Calculated properties

Calculations on SnIr [Cmcm] with PET-MAD-S 1.6 (machine-learned potential) yield a Γ-point frequency of the computational cell's topmost phonon branch of 201.3 cm⁻¹. Calculations on BiPO4 [Cmcm] with r²SCAN+D4 yield a calculated direct band gap of 4.686 eV. Calculations on Sr4ZnCuO6 [C2/m] with r2SCAN (remark: without LO-TO splitting) yield a highest Γ-point phonon frequency of 560 cm⁻¹. With r2SCAN, we obtain for SrCsH2F [P4/mmm] (remark: without LO-TO splitting) a highest Γ-point phonon frequency of 1049 cm⁻¹. Calculations on ZnHg2Be3S6 [P3m1] (-1.2% biaxial strain in the (0001) plane) with PET-OMat-S (machine-learned potential) yield a lowest ω_opt(Γ) (< 0 if imaginary) of -27.29 cm⁻¹. With PET-OMat-S (machine-learned potential), we obtain for Al3PdZr2 [R-3m] a G_H of 74.29 GPa, a VRH Young's modulus of 184.7 GPa, an elastic constant C11 of 213.9 GPa, an elastic constant C12 of 54.65 GPa, an elastic constant C13 of 79.55 GPa and an elastic constant C33 of 226.7 GPa. Calculations on TaNb3N4O4 [Cm] with TASK yield a calculated energy band gap of 2.45 eV. With HSE06, we obtain for MgAg5 [F-43m] a B_0 of 73 GPa. Calculations on Rh2Cu3 [I4/mmm] with optB88-vdW yield a DOS near E_F (about ±0.2 eV) of 1.289 states/eV per atom, a spin polarization near the Fermi level of -13.62 % and a maximum site-projected spin moment of 0.310 μ_B. With LDA, we obtain for AlRh2W [P4/mmm] a DOS near E_F (about ±0.2 eV) of 0.297 states/eV per atom and a Fermi-surface average of v_F of 6.192 10⁵ m/s. Calculations on Cu2BaSiS4 [I-42m] (on the lattice of SrCu2SiS4) with PBEsol+D3+SOC yield a calculated energy band gap of 1.20 eV. With HISS+SOC, we obtain for ordered Sr0.5Ca0.5Te3 [P-4] a calculated direct band gap of 1.534 eV. Calculations on Zr2HfSe3S3 [P1] with LDA (remark: doubtful: it includes the strain energy of another functional's geometry) yield an enthalpy of mixing ΔH_mix from the P-31m end members HfZr2Se6 and HfZr2S6 of 1.185 meV atom⁻¹. Calculations on IrFrF6 [R-3] with r²SCAN+rVV10 yield a maximum site-projected spin moment of 1.066 μ_B. Experimentally, unstrained ZnSe (wurtzite, P63mc) has a band gap of 2.79 eV (0 K). Calculations on wurtzite ZnSe (-4.5% biaxial strain in the (10-10) plane) with HISS yield a calculated direct band gap of 2.977 eV. Calculations on Al3P2As [P-4m2] (at 2 GPa) with DD-RSH-CAM yield a calculated direct band gap of 2.165 eV. Calculations on ordered Sn0.375Si0.625 [I-42m] with vdW-DF3-opt2 yield a formation enthalpy of 0.14 eV/atom. With LDA, we obtain for chalcopyrite-ordered In0.5Ga0.5As a volume of 24.6 Å³/atom. Calculations on YMn2Ga2C [P4/mmm] (-2% uniaxial strain along [100]) with MACE-MPA-0 (machine-learned potential) yield a lowest ω_opt(Γ) (< 0 if imaginary) of -53.60 cm⁻¹. Calculations on ZrGeO4 [Cmmm] with HSE06 yield a formation enthalpy of -2.58 eV/atom. Calculations on Cu2NaPSe2S2 [Fmm2] with PBEsol yield an average high-frequency dielectric constant of 8.540 and a n_∞ (orientational average) of 2.922. With r2SCAN, we obtain for WSrMg2O6 [C2/m] an average Mg-site bond length (5 nearest neighbors) of 2.026 angstrom. With HSE12s, we obtain for WNbTaC2 [P2/m] a DOS near E_F (about ±0.4 eV) of 0.385 states/eV per atom and an enthalpy of mixing ΔH_mix from the R-3m end members TaNb2C2 and TaW2C2 of -7.988 meV atom⁻¹. With LAK, we obtain for Ta3ZrY4As4 [C2/m] (remark: doubtful: it includes the strain energy of another functional's geometry) a formation enthalpy of -0.86 eV/atom.